At the r2SCAN meta-GGA level, the Sc$_{6}$MnAs$_{2}$ (10$\bar{1}$0) surface in P$\bar{6}$2m (thickness t = 18.7 Å) shows an average nearest-neighbor distance of 2.734 Å, a slab thickness d between the centres of the outermost atoms of 17.19 Å and a smallest interatomic separation of 2.597 Å.

At the r2SCAN meta-GGA level, Pd2AuCu2 in C2/m shows a mean density of states in a window of roughly ±0.2 eV centred on E$_{F}$ of 0.313 states/eV per atom.